Computed values

- Li2BaMgTe3 (space group C2/m): r2SCAN meta-GGA net magnetic moment μ 0.00 μB per atom
- BeSe (space group P42/mnm): HSE06 hybrid DFT net magnetic moment μ 0.00 μB per atom
- Al2TeO6 (space group P-31m): r2SCAN meta-GGA net magnetic moment μ 0.00 μB per atom
- Ni3Ru2Al6 (space group P-3m1): r2SCAN meta-GGA net magnetic moment μ 0.00 μB per atom
- Ir2GaGe2 (space group P-4c2): r2SCAN meta-GGA net magnetic moment μ 0.00 μB per atom
- LuY2In3O9 (space group P63cm): HSE06 hybrid DFT net magnetic moment μ 0.00 μB per atom
- MnTa3N4 (space group Cmcm): r2SCAN+rVV10 net magnetic moment μ 0.00 μB per atom
- Hg3BeSe4 (space group I-42m): r2SCAN+rVV10 net magnetic moment μ 0.00 μB per atom
- Hf19C16As4 (space group P-3m1): r2SCAN+rVV10 net magnetic moment μ 0.00 μB per atom
- Li2Pd3Be2 (space group I4/mmm): r2SCAN meta-GGA net magnetic moment μ 0.00 μB per atom
- Tl2Ga2Se3S (space group Aea2): r2SCAN meta-GGA net magnetic moment μ 0.00 μB per atom
- SnSiO3 (space group P21/c): HSE06 hybrid DFT net magnetic moment μ 0.00 μB per atom
- Ba3O2(O2) (space group P4/nmm): r2SCAN meta-GGA net magnetic moment μ 0.00 μB per atom
- GaTaO4 (space group I41md): HSEsol net magnetic moment μ 0.00 μB per atom
- Ca15BeZrO3(SeO3)15 (space group P1): r2SCANh net magnetic moment μ 0.00 μB per atom
- Zn13Al3 (space group P-6m2): r2SCAN+rVV10 net magnetic moment μ 0.00 μB per atom